WC run on α-Zr2N2S(11-20), 5.4 Å film finished: electron affinity = 3.1 eV